Task: estimate the r2SCAN+rVV10 on rescaled rev-vdW-DF2 geometries result for a single Al_Si defect in the first atomic layer of Ni/Si-terminated NiSi(010) (axes b < a < c) (remark: the same calculation in rev-vdW-DF2 missed its lab check on pure metals).
Answer: substitutional energy of Al at the Si site (μ_Al and μ_Si from the pure solids) -0.21 eV and solute segregation energy (zero at the corresponding site 5.0 Å deep, negative where this site is more stable) -0.21 eV

Q: What does harmonic transition-state theory on RPBE//rev-vdW-DF2 give for the reaction Ir(CH2CHCHCH2)(Cp)* + H* → Ir(CH2CHCHCH2)* + CpH* on Ir(111) (remark: the path may rise further; only an estimate, as no saddle converged)?
A: The log10(kf/s⁻¹) at 200 °C, per site at unit coverages is -0.8, the log10(kf/s⁻¹) at 300 °C, per site at unit coverages is 1.7, the log10(kf/s⁻¹) at 400 °C, per site at unit coverages is 3.5 and the log10 of the reverse rate constant in s⁻¹ at 300 °C, per site at unit coverages is -13.8.

Task: estimate the r2SCAN+rVV10 result for Ru_2/1T-SnS2 (monolayer) (remark: this method missed its lab check; reactions weren't searched for, so a lower one may exist).
Answer: energy of the surface-bond-breaking configuration relative to the lowest-energy intact configuration -2.67 eV

Q: What does scalar-relativistic MP2 give for the Ge–Pt pair (neutral atoms, isolated) (lowest electronic state found, relative to the separate atoms) (remark: not checked against measurements; lacks spin-orbit coupling, which matters here)?
A: The interaction energy ΔE_int at 1.6 Å is 4.676 eV, the interaction energy ΔE_int at 1.8 Å is -2.941 eV and the interaction energy ΔE_int at 2 Å is -5.361 eV.